Within r2SCAN, FePd5 in P-62m (remark: doubtful: two programs disagree under PBEsol) is found to have a lattice constant a of 4.757 Å and an average nearest-neighbor distance ⟨d<sub>NN</sub>⟩ of 2.725 Å. ZrNi2Cu3 in Cmmm was studied in r2SCAN, where its lattice constant a equals 4.737 Å, its b lattice parameter equals 8.203 Å, its unit cell dimension c equals 4.039 Å, its density equals 8.447 g cm⁻³, its average nearest-neighbor distance ⟨d<sub>NN</sub>⟩ equals 2.453 Å and its average nearest-neighbor distance around Zr (CN = 6) equals 2.735 Å. ordered Sn<sub>0.25</sub>Ge<sub>0.75</sub> in #160 (biaxially strained by +0.5% in the (0001) plane) was studied in optB88-vdW, where its average volume per atom equals 27.9 A^3/atom. BaCuAlSi2 in I-4m2 was studied in r²SCAN+SOC, where its ΔH<sub>f</sub> equals -0.32 eV atom⁻¹. Within PBEsol, BaPbF<sub>6</sub> (barium lead fluoride) in #148 (shear strain of +4.5% between the [1-100] and [0001] directions) (remark: without LO-TO splitting) is found to have a highest Γ-point phonon frequency of 498 cm^-1. BaBrCl in #62 was studied in r2SCAN, where its average volume per atom equals 33.7 A^3/atom. CaPdTe (calcium palladium telluride) in #187 was studied in rev-vdW-DF2, where its Debye temperature Θ<sub>D</sub> from the average sound velocity equals 173.8 K. Within PBEsol, Rb<sub>3</sub>Tl<sub>2</sub>InO<sub>6</sub> (rubidium thallium indium oxide) in #12 (remark: without LO-TO splitting) is found to have a highest Γ-point phonon frequency of 436 cm^-1. Within PET-OMat-S (machine-learned potential), ZrPdSi<sub>2</sub> (zirconium palladium silicide) in #166 is found to have a lowest optical-branch frequency at the BZ center (negative for an imaginary mode) of 142.2 cm^-1. LaYCu2Se4 in P-3m1 was studied in PBEsol, where its effective mass of electrons equals 0.71 mₑ. Within HSE06, intermetallic WNi<sub>6</sub>Zn in #123 (biaxially strained by +2% in the (001) plane) (remark: without LO-TO splitting) is found to have a highest Γ-point phonon frequency of 279 cm^-1. Within r²SCAN+SOC, intermetallic V<sub>2</sub>In in #139 (biaxially strained by -2% in the (001) plane) is found to have an electronic density of states near the Fermi level (within about 0.2 eV) of 0.606 states/eV per atom, a ⟨v<sub>F</sub>⟩ of 3.965 10⁵ m/s, an E<sub>strain</sub> of 11.68 meV per atom and a mean in-plane normal stress in the tension-positive convention of -6.009 GPa.